Simulation summary

DFT (r2SCAN) predicts that scheelite-type SrZnF<sub>4</sub> has a median optical transition energy of 14.31 eV.